DFT results

r²SCAN+rVV10 gives polar orthorhombic (Pca21) HfO<sub>2</sub> with Ti on 12.5% of the cation sites (mechanically free, single SQS configuration Hf<sub>28</sub>Ti<sub>4</sub>O<sub>64</sub>, uniform polarization flip, spacer layers turn polar and polar layers turn into spacers) a mean displacement of the anion sublattice relative to the cation sublattice of 0.561 Å and a mean effective charge of an anion over its switching displacement of -1.96 e.
r²SCAN+rVV10 predicts that the etch step (*Si)2(*SiH)SiF + HF(g) → (*Si)(*SiH)SiF2 + *SiH (HF breaking the Si-Si back bond; biaxially strained by +2%) on (2×1) Si(100) with one hydrogen atom chemisorbed on each atom of the surface dimers (simulation cell of 1.23 nm²) has a Si-F distance at the transition state (a bond that the reaction forms) of 1.97 Å, a Si-H distance at the transition state (a bond that the reaction forms) of 1.90 Å, a fluorine–hydrogen separation in the transition state for the bond that breaks of 1.07 Å, a TS bond distance of the Si–Si bond cleaved in the reaction of 2.81 Å and a lower bound for the imaginary wavenumber at the transition state of 523 1/cm.
transition-state theory on r²SCAN+rVV10 predicts that the reaction HfCp(NMe2)3 → C11H22HfN3* + H* (by C-H scission; HfCp(NMe2)3 = (cyclopentadienyl)tris(dimethylamido)hafnium) at a full inhibitor layer of butanethiol (bound by BuSH → C4H9S* + ½ H2; 6.1 per nm²) on bare copper(111) (surface cell area 1.48 nm², p = 10 Pa) (remark: not checked against measurements; a surface atom is drawn up, over an unknown barrier; from a constrained structure, not a true saddle; with estimated vibrations) has a base-10 logarithm of the Arrhenius A factor for reaction from the adsorbed precursor state in s⁻¹ at 250 °C of 12.7 and a log10(k/s⁻¹) from the adsorbed state at 250 °C of -29.1.
r²SCAN+rVV10 predicts that one HCl molecule in fluorine-doped silicate glass (SiOF) with 7 at% F (Si<sub>36</sub>F<sub>8</sub>O<sub>68</sub> supercell) (remark: not checked against measurements; the glass is a bond-switching model) has a solution energy at the most stable site (relative to the free gas, negative if bound, median of 5 cells) of -0.42 eV and a dissolution energy at the most favorable site including zero-point energy (referenced to the free gas, negative for binding, median across 5 cells) of -0.39 eV.
HSE06 on r²SCAN geometries predicts that an H atom (neighbours Ga at 1.57 Å (which has 3 O), In at 2.17 Å (4 O); nearest O at 2.62 and 2.69 Å; H at 2.27 Å) at an O vacancy holding two H (charge 0; as two H on metals; the missing O was bonded to 2 In and 1 Ga; nearest metals Ga at 1.9 Å, In at 2.3 Å, In at 2.3 Å, In at 3.5 Å and Zn at 4.0 Å) in low-density amorphous InGaZnO<sub>4</sub> (4.75 g/cm³) (remark: such values missed their lab check, which had only other elements; a learned potential made the glass) has a ²H C_Q of 0.074 MHz and an asymmetry parameter of the nuclear quadrupole interaction of 0.27.
ωB97X-D3(BJ) gives gaseous ZrCl3(OMe)⁺ (doublet, cation of: trichloro(methoxo)zirconium) a zirconium–chlorine distance (centre to ligand) of 2.275 Å, a zirconium–oxygen distance of 2.155 Å, a smallest Cl–Zr–Cl valence angle of 113 degrees, a max. bond angle Cl-Zr-Cl of 115 degrees, a smallest ∠(Cl–Zr–O) of 104 degrees and a largest Cl–Zr–O bond angle of 107 degrees.
LC-ωPBE-D3(BJ)/SMD//B3LYP-D4 predicts that the cleavage of the Si–H bond in the SiH<sub>2</sub>(GeH<sub>3</sub>)–H cluster model of SiGe by HF<sub>2</sub>⁻ in aqueous solution (microsolvated by 3 extra waters, 1 mol/L etchant, associative route) (remark: this method missed its lab check) has an effective activation Gibbs energy at 25 °C (maximum rise above the lowest preceding minimum, reactants included) of 78.4 kJ/mol and a log10 of the Eyring rate constant per bond (s⁻¹) at 25 °C and 1 M etchant of -0.9.
r²SCAN on PBEsol geometries gives a random distribution of Al on the Hf sublattice of cubic hafnium nitride [Fm-3m, No. 225] (Hf-site fraction 24%, overall site fraction 12.0/100) a g(E<sub>F</sub>), electronic density of states per atom at the Fermi level of 0.22 states/(eV atom).